Computed values

crystal  space group  case  theory  remark  result
hexagonal Pd₂AgZn₆  #189  -  HSE06  -  density of states within about 0.2 eV of the Fermi energy 0.237 states/eV per atom
rhombohedral BaSr₂Tl₃Sn₃H₃  #146  -  PBEsol+D3(BJ)  -  V/N 23.7 Å3/atom
Co4Ni4AsP3  I4mm  at 2.5 GPa  PBEsol  without LO-TO splitting  highest optical phonon frequency at Γ 482 1/cm
rhombohedral Nb₂Ni₃Co  #166  at 10 gigapascals  r2SCAN  -  V/N 12.1 Å3/atom